Task: estimate the DFT (r2SCAN) result for a neutral interstitial Ar atom in In₄AlPAs₄ (space group Cm) (30-atom simulation cell).
Answer: largest host-atom relaxation distance 0.232 angstrom